r2SCAN+U predicts that CrMoF5 (P2_1/c) has a single-crystal elastic constant C44 of 23.9 GPa, a single-crystal elastic constant C55 of 12.0 GPa, a single-crystal elastic constant C66 of 57.7 GPa, a single-crystal elastic constant C15 of 11.6 GPa, a single-crystal elastic constant C25 of 6.6 GPa and a single-crystal elastic constant C35 of 4.5 GPa.
r2SCAN+rVV10 predicts that Zr3TeBr7 (P3m1) has a V/N of 30 Å3/atom.
DFT (r2SCAN) gives La4NiCu3 (Pmm2) an average La Bader charge of 1.11 e, an average Ni Bader charge of -1.19 e and an average Cu Bader charge of -1.08 e.
r2SCAN+rVV10 predicts that GdYO2Br2 (P4mm) has an electron DOS mass m_de of 26 mₑ, a N_C (300 K) of 3.3e+21 cm^-3, an energy of the next same-spin conduction band above the lowest conduction band of 0.00 eV, a hole effective mass m_p* of 1.8 mₑ, an effective hole mass for density of states calculations of 1.9 mₑ and a N_v at 300 K of 6.5e+19 cm^-3.
hybrid DFT (HSE06) predicts that CuMn3Br8 (C2/m) has a max. abs. magnetic moment per Mn atom (within atomic spheres) of 4.55 Bohr magnetons and a max. abs. magnetic moment per Cu atom (within atomic spheres) of 0.61 Bohr magnetons.
DFT (r2SCAN) gives CaPdCuGa (R3m) a Ca 3d partial density of states at the Fermi level per eV per Ca atom of 0.27, a Pd 4d partial density of states at the Fermi level per eV per Pd atom of 0.22, a Cu 3d partial density of states at the Fermi level per eV per Cu atom of 0.11, a Ga 4s partial density of states at the Fermi level per eV per Ga atom of 0.053 and a Ga 4p partial density of states at the Fermi level per eV per Ga atom of 0.79.
DFT (r2SCAN) gives Ba3Bi2ThO9 (P-3m1) a Ba 5d partial density of states at the Fermi level per eV per Ba atom of 0.00, a Bi 6s partial density of states at the Fermi level per eV per Bi atom of 0.050, a Bi 6p partial density of states at the Fermi level per eV per Bi atom of 0.007, a Th 6d partial density of states at the Fermi level per eV per Th atom of 0.008, a Th 5f partial density of states at the Fermi level per eV per Th atom of 0.017 and an O 2p partial density of states at the Fermi level per eV per O atom of 0.025.
DFT (r2SCAN) predicts that ZnPtPuO6 (P-31c) has a magnetic moment per atom of 0.0 μB/atom.
r2SCAN+rVV10 gives RbTlBr4 (Pnna) a normalized first moment of the occupied Br 4p projected density of states about the VBM of -0.98 eV.
DFT (r2SCAN) gives YRu2P2 (I4/mmm) (remark: metallic, and in good metals electrons carry most of the heat) an electronic thermal conductivity κ_e at 300 K estimated using the Wiedemann-Franz law of 35 W/m-K, a B/G ratio of 1.59, a v_l of 6.46 km s⁻¹, a speed of sound (transverse waves) of 3.77 km s⁻¹, a Debye sound velocity v_D of 4.19 km s⁻¹, a Debye temperature T_D of 499 K and an amorphous limit of the lattice thermal conductivity of 1.3 W/m-K.
DFT (r2SCAN) predicts that Pd7SbP2 (I4/mmm) has a nearest-neighbour Pd–P distance of 2.39 Å and a nearest-neighbour Pd–Sb distance of 2.83 Å.
r2SCAN shifted to the HSE06 gap predicts that Ca4Ti4GeSi3O20 (P1) has a n(0) of 1.95, an electronic contribution to the dielectric constant of 3.81, a n at 589 nm of 2.00, a zero-frequency electronic birefringence Δn(0) of 0.154, a birefringence (λ = 589 nm) of 0.179 and an Abbe's number of 27.